hydrogen-covered silicon (001)-2×1 surface with its in-plane lattice parameter changed by −1.5%, reaction SiCl2(g) + H* → SiHCl2* (insertion in a surface bond) at a surface Si atom, 2.29 nm² cell
functional: r2SCAN+rVV10
r(Si-Si), bond formed, in the product geometry: 2.35 Å
Si–H distance for the bond formed in the reaction, in the product: 1.48 Å